PBEsol predicts that the neutral point defect Hᵢ in Ni₃Au₄ in I4/mmm (35-atom supercell, Ni-rich conditions) has an E_f of -0.20 eV.
rVV10 predicts that a sheet of ordered Hf₀.₅Zr₀.₅S₁.₅Se₀.₅ in C2/m (5 monolayers) has a hole effective mass (harmonic mean over directions) of 0.235 m_0.